* SnSi5CGe5 [Cm, no. 8], v_Si^0 defect (site 4 of 5), 36-atom host supercell: DFT-PBEsol (remark: doubtful: it relaxed to a cell whose proportions differ from the given one's by over 8%) density of electronic states g(E) within roughly 0.4 eV on either side of the Fermi level 0.224 states/eV per atom
* Ca2Ag [I4/mmm], Mg substituting for Ag, 1 in 9: DFT-r2SCAN density of electronic states g(E) within roughly 0.4 eV on either side of the Fermi level 0.814 states/eV per atom
* SrPt2GaAl (1 0 0) [I-4m2, no. 119], 10.5 Å thin film: TM workfunction 3.68 eV
* PtAu3 [Pmmm]: DFT-PBEsol density of electronic states g(E) within roughly 0.2 eV on either side of the Fermi level 0.387 states/eV per atom, average Fermi velocity 7.628 10⁵ m/s
* Ni7Au2 [P-31m, no. 162]: OFR2 density of electronic states g(E) within roughly 0.4 eV on either side of the Fermi level 1.330 states/eV per atom, spin polarization around the Fermi energy -65.94 %, maximum local spin moment 0.660 Bohr magnetons
* NiAg2Al3 [P-6m2, no. 187]: DFT-r2SCAN density of electronic states g(E) within roughly 0.4 eV on either side of the Fermi level 0.296 states/eV per atom
* CaAg2Zn2 [I4/mmm], (100) surface, 6.3 Å film: DFT (LDA) density of electronic states g(E) within roughly 0.2 eV on either side of the Fermi level 0.391 states/eV per atom
* MgFeCr3AlO8 [R3m, no. 160], v_Cr^0 defect, 28-atom host supercell: DFT-r2SCAN (remark: not the ground state) average nearest-neighbor outward relaxation at the defect site 0.161 Å, greatest distance moved by any host atom 0.207 Å
* In5Al2PAs6 [I-4m2, no. 119], In_i^0 defect, 28-site supercell, all Δμ = 0 relative to the elemental phases: DFT-HSE06 (remark: doubtful: it includes the strain energy of another functional's geometry) defect formation energy 3.18 eV
* FeCo7Ni2 [P3m1, no. 156]: MACE-MPA-0 (machine-learned potential) K0 189 GPa
* Na2GeS3 [P2_1/c, no. 14], O_S defect (5-fold site), 1-in-12 replacement: PBEsol+D3(BJ) (remark: doubtful: it includes the strain energy of another functional's geometry) substitution energy -1.20 eV
* SC16 GaAs [Pa-3, no. 205], Mg_Ga defect, 1-in-16 replacement: DFT-HSE06 theoretical E_gap (HOMO-LUMO) 0.000 eV
* C11b Ti2Pd, Rh_Ti defect, 1-in-18 replacement: MS-PBEl density of electronic states g(E) within roughly 0.4 eV on either side of the Fermi level 0.811 states/eV per atom
* Y2Sc3In3N8 [P-4m2, no. 115], Y_In^0 defect (site 1 of 3), 32-site supercell, all Δμ = 0 relative to the elemental phases: SCAN+rVV10 (remark: doubtful: it includes the strain energy of another functional's geometry) defect formation energy -4.36 eV
* CsPbI3 (1 1 0) [Cmcm, no. 63], 9.0 Å thin film: HSE12s theoretical lowest direct bandgap 3.191 eV
* Zr5ScSn2 [I4/mmm, no. 139]: PET-MAD-S 1.6 (machine-learned potential) shear sound speed (polycrystalline) 2.350 km s⁻¹, Debye temperature derived from elastic moduli 278.8 K
* MnCr2TeO8 (1 0 0) [Cmmm, no. 65], 9.5 Å thin film: DFT-HSE06 (remark: not the ground state; doubtful: it includes the strain energy of another functional's geometry) surface energy per unit area 1.39 J/m2
* La5PSe4 [I4/mmm], (110) surface, 9.0 Å film: optB88-vdW workfunction 2.73 eV
* ordered Na2.5Li0.5As [C2/m, no. 12]: DFT (LDA) density of electronic states g(E) within roughly 0.4 eV on either side of the Fermi level 0.175 states/eV per atom
* B19 MoRh [Pmma], (100) surface, 8.8 Å film: DFT-PBEsol workfunction 4.77 eV
* Rb5H3Cl2 [C2/m, no. 12]: DFT-HSE06 theoretical widest gap in the density of states around EF 4.114 eV, theoretical E_gap (HOMO-LUMO) 4.114 eV
* TiRhAl5 [P4/mmm, no. 123]: DFT-r2SCAN unit cell dimension a 4.119 Å, lattice constant c 6.589 Å
* chalcopyrite CdSnAs2 [I-42d]: r²SCANh (remark: doubtful) theoretical widest gap in the density of states around EF 0.320 eV, theoretical E_gap (HOMO-LUMO) 0.320 eV [expt.: band gap = 0.26 eV (chalcopyrite, 0 K)]
* CaO4Cl2 [Ccce, no. 68], isolated sheet, layer number N = 1: DFT (LDA) ionization potential (IP) 4.93 eV